{"formula": "a single Cl adatom on bare rutile TiO2(110)", "xc": "r2SCAN+rVV10", "remark": "may depend on the cell and k-mesh; depends on the slab's thickness", "shortest distance to an Ti atom at the most stable adsorption site [Å]": 2.21, "z_ad − z_top(clean) at the lowest-energy site [Å]": 1.27, "q_Bader at the most stable adsorption site [e]": -0.50, "abs(μ_spin) on the adatom (Hirshfeld, lowest site) [μB]": 0.01}